First-principles data

monoclinic SbP$_2$O$_6$F [#15] was studied in r2SCAN (remark: has imaginary modes), where its high-frequency dielectric constant equals 2.75, its refr. index equals 1.66, its linear birefringence equals 0.099, its normal-incidence reflectance below the band gap equals 0.061, its electronic polarisability equals 13.5 Å³ per formula unit and its max. polar LO freq. equals 1341 1/cm.

SrH4P2O6 [P-1] was studied in r2SCAN and r2SCAN+rVV10, where its high-frequency dielectric constant equals 2.52, its ionic dielectric constant equals 2.77, its refr. index equals 1.59, its linear birefringence equals 0.064, its normal-incidence reflectance below the band gap equals 0.051 and its electronic polarisability equals 11.7 Å³ per formula unit.

Ba3FeNb2O9 [C2/m] was studied in r2SCAN+U and HSE06, where its high-frequency dielectric constant equals 4.68, its ionic dielectric constant equals 37.9, its refr. index equals 2.16, its linear birefringence equals 0.037, its normal-incidence reflectance below the band gap equals 0.135 and its electronic polarisability equals 27.3 Å³ per formula unit.

cubic barium chloride [#225] was studied in r2SCAN and r2SCAN+rVV10, where its high-frequency dielectric constant equals 2.80, its ionic dielectric constant equals 3.97, its refr. index equals 1.67, its linear birefringence equals 0.000, its normal-incidence reflectance below the band gap equals 0.064 and its electronic polarisability equals 8.68 Å³ per formula unit. In the lab, BaCl2 (α, Pnma) shows a refractive index of 1.73 (at 589 nm).

Within r2SCAN, Li2SrSnS4 [I-42m] is found to have a high-frequency dielectric constant of 4.65, an ionic dielectric constant of 5.27, a refr. index of 2.16, a linear birefringence of 0.027, a normal-incidence reflectance below the band gap of 0.134 and an electronic polarisability of 23.5 Å³ per formula unit.

rhombohedral Ba$_3$Sb$_2$O$_8$ [#166] was studied in r2SCAN (remark: has imaginary modes), where its high-frequency dielectric constant equals 3.48, its refr. index equals 1.87, its linear birefringence equals 0.045, its normal-incidence reflectance below the band gap equals 0.091, its electronic polarisability equals 24.7 Å³ per formula unit and its max. polar LO freq. equals 813 1/cm.

Within r2SCAN and HSE06, tetragonal Y$_2$MnO$_2$Se$_2$ [#115] is found to have a high-frequency dielectric constant of 5.56, an ionic dielectric constant of 11.2, a refr. index of 2.36, a linear birefringence of 0.124, a normal-incidence reflectance below the band gap of 0.164 and an electronic polarisability of 19.2 Å³ per formula unit.

orthorhombic InSb(P$_2$O$_7$)$_2$ [#33] was studied in r2SCAN, where its high-frequency dielectric constant equals 2.75, its ionic dielectric constant equals 3.49, its refr. index equals 1.66, its linear birefringence equals 0.008, its normal-incidence reflectance below the band gap equals 0.061 and its electronic polarisability equals 22.6 Å³ per formula unit.

monoclinic K$_4$P$_2$S$_6$·4H$_2$O [#14] was studied in HSE06, where its high-frequency dielectric constant equals 3.12, its refr. index equals 1.77, its linear birefringence equals 0.027, its normal-incidence reflectance below the band gap equals 0.077 and its electronic polarisability equals 40.1 Å³ per formula unit.

monoclinic Li$_2$B$_6$O$_9$F$_2$ [#9] was studied in HSE06, where its high-frequency dielectric constant equals 2.22, its refr. index equals 1.49, its linear birefringence equals 0.062, its normal-incidence reflectance below the band gap equals 0.039 and its electronic polarisability equals 13.5 Å³ per formula unit.

Within r2SCAN and HSE06, orthorhombic BaFeN$_3$ [#63] (remark: has imaginary modes) is found to have a high-frequency dielectric constant of 8.08, a refr. index of 2.84, a linear birefringence of 1.002, a normal-incidence reflectance below the band gap of 0.230, an electronic polarisability of 12.7 Å³ per formula unit and a max. polar LO freq. of 1555 1/cm.

Within HSE06, GaV2O6 [Cm] is found to have a high-frequency dielectric constant of 4.26, a refr. index of 2.06, a linear birefringence of 0.123, a normal-incidence reflectance below the band gap of 0.121 and an electronic polarisability of 13.9 Å³ per formula unit.

Within HSE06, monoclinic Ag$_5$AuF$_4$ [#8] is found to have a high-frequency dielectric constant of 5.04, a refr. index of 2.24, a linear birefringence of 0.324, a normal-incidence reflectance below the band gap of 0.147 and an electronic polarisability of 22.1 Å³ per formula unit.

trigonal BaInGaF$_6$ [#156] was studied in r2SCAN, where its high-frequency dielectric constant equals 2.93, its ionic dielectric constant equals 22.8, its refr. index equals 1.71, its linear birefringence equals 0.051, its normal-incidence reflectance below the band gap equals 0.069 and its electronic polarisability equals 12.6 Å³ per formula unit.

monoclinic SrAg$_2$SiSe$_2$S$_2$ [#5] was studied in HSE06, where its high-frequency dielectric constant equals 5.84, its refr. index equals 2.42, its linear birefringence equals 0.224, its normal-incidence reflectance below the band gap equals 0.172 and its electronic polarisability equals 27.8 Å³ per formula unit.

Within HSE06, Cs3Er2Br9 [R-3c] is found to have a high-frequency dielectric constant of 3.08, a refr. index of 1.75, a linear birefringence of 0.002, a normal-incidence reflectance below the band gap of 0.075 and an electronic polarisability of 48.6 Å³ per formula unit.